{"compound": "Mo1 Si2", "space_group": "I4/mmm, no. 139", "system": "C11b, tension ∥ [100] plus a constant hydrostatic stress σh = 2 GPa (tensile), other σij relaxed, σ and ε referenced to the state under σh alone", "method": "DFT-r2SCAN", "remark": "past the first instability in r2SCAN", "d_min(Si–Si) at peak stress (neighbor pairs of the unstrained lattice) [Å]": 2.51, "maximum Si-Si distance at maximum stress among pairs that are neighbors at zero strain [Å]": 2.78, "min. Mo-Si distance at max. stress (neighbors defined at zero strain) [Å]": 2.6, "length of the longest original Mo–Si bond at the stress maximum [Å]": 2.74}
{"compound": "Si-for-Ti substitution at the (011) twin boundary of C54-TiSi2", "system": "3.53 at./nm² of solute, a < b < c", "method": "DFT-r2SCAN", "d_min(Si-Si) [Å]": 2.45, "smallest distance between an silicon atom and any titanium atom [Å]": 2.87, "Bader-analysis charge state of the silicon solute (negative = electrons gained) [e]": -0.10, "normal expansion relative to the clean grain boundary [Å]": 0.11}
{"compound": "Σ13 (510)[001] symmetric tilt grain boundary in diamond-cubic Si", "method": "DFT-r2SCAN", "remark": "a lower structure may exist", "nearest-neighbour Si–Si distance [Å]": 2.31}
{"compound": "V5Si3", "space_group": "I4/mcm", "method": "rev-vdW-DF2", "nearest-neighbor Si-Si distance [Å]": 2.354, "closest Si-V contact [Å]": 2.474, "nearest-neighbor V-V distance [Å]": 2.354}